DFT results

PBE predicts that AlBN2 in P3m1 has a unit cell dimension a of 2.871 Å, a unit-cell edge length c of 4.688 Å, a density ρ of 3.265 g/cc, an average distance from each atom to its closest neighbor of 1.649 Å and a shortest interatomic distance d_min of 1.522 Å. PBEsol gives the (100) surface plane of HfSiSe in P4/nmm (t_film = 7.2 Å) an E_vac − E_VBM of 4.62 eV. PBE predicts that ZnCd5S2Se4 in R3 (remark: doubtful: it includes the strain energy of another functional's geometry) has an E_form of -0.63 eV atom⁻¹. PBE gives the (100) surface plane of Pb3Cd2Te5 in C2/m (t_film = 12.8 Å) an E_vac − E_CBM of 4.13 eV. PBEsol predicts that the (100) surface of NiAgIn4 in I422 (10.2 Å film) has a workfunction of 3.96 eV. RPBE predicts that In2AlGaP2As2 in Pm has an InGaPAs–InAlPAs mixing energy (Pmn21 endmembers as reference) of 0.671 meV atom⁻¹. LDA predicts that the (11-20) surface plane of GaAlAsSb in P3m1 (t_film = 6.3 Å) has an E_vac − E_CBM of 4.68 eV. PBE+D3 predicts that In2AlGaO6 in R3 (remark: doubtful: it includes the strain energy of another functional's geometry) has an InAlO3–InGaO3 mixing energy (R3c endmembers as reference) of 3.730 meV atom⁻¹.